First-principles data

W4ReMo3Sn4 [Amm2]
functional: r²SCAN+rVV10
volume: 18.4 Å³ per atom

Bi3AsSe3O4 [Amm2, No. 38]
functional: DFT-r2SCAN
remark: doubtful
mean electron mass: 0.42 electron masses

Zn2Pb3S5 [Cm, No. 8]
functional: DFT-HSE06
calculated widest gap near the Fermi level: 1.587 eV
calculated gap between filled and empty levels: 1.587 eV

AgPd4(10-11) surface [R-3m, No. 166], 7.1 Å slab
functional: PET-OMat-S (machine-learned potential)
surface energy: 1.40 J/m²